DFT results

| Crystal | Space group | Functional | Mean atomic volume [Å³ per atom] |
|---|---|---|---|
| Sr2MnReSi2 | P-4m2 | r²SCAN+rVV10 | 24.6 |